Computed values

DFT-r2SCAN run on low-density a-InGaZnO₄ (ρ = 4.75 g/cm³), In atom (bonded to 5 O; to 6 O without the defect; 2.43 Å from the defect) at an O vacancy (charge +2; the missing O was bonded to 3 In and 1 Ga; nearest metals In at 2.0 Å, Ga at 2.2 Å, In at 2.4 Å, In at 2.8 Å and Zn at 3.5 Å) (remark: such values missed their lab check, which had only other elements; a learned potential made the glass; the sign means little, as η is near 1) finished: quadrupole coupling C_Q of ¹¹⁵In = 107 MHz, field-gradient asymmetry η = 0.96